DFT results

## YScAu2Cd2 (P4/mmm, tetragonal)
M06-SX results
computed E_gap: 0.00 eV

## Ni2TaAl (P4/mmm, tetragonal)
r²SCAN results
K_0: 200 GPa

## Ba2AgAu4Sb3 (P-4m2, tetragonal), +0.75% axial strain in the [110] direction
MACE-MPA-0 (machine-learned potential) results
ΔE vs. the undeformed cell: 0.122 meV atom⁻¹
axial stress under uniaxial loading (tensile positive): 0.198 GPa

## CoI2, sheet
r²SCAN results
net spin moment: 1.00 Bohr magnetons per atom

## ScOI (C2/m), -2% biaxial strain in the (100) plane
r2SCAN+D3(BJ) results
average electron effective mass: 1.53 m₀

## Na2Li2TiS2O2 (C2/m, monoclinic)
HSE06 results
computed E_gap: 1.08 eV

## U2N2Te (I4/mmm, tetragonal), shear strain of +5.4% between the [100] and [001] directions
BEEF-vdW results
net spin moment: 0.80 Bohr magnetons per atom

## CsLaPbF6 (P3), P3 order with 60% unlike pairs
HSE06 results
unit cell dimension a: 6.865 Å
unit cell dimension c: 3.846 Å
D_calc: 6.274 g/cm³
avg. NN distance r_NN: 2.478 Å